## Au2LiNaSi2 (space group Imm2)
r2SCAN results
ρ: 7.42 g/cm^3
cohesive energy per atom: 3.48 eV/atom
N(E_F): 0.24 per eV per atom

## Si2O3Br2 (space group R3)
r2SCAN+rVV10 results
magnetization M: 0.0 μB per atom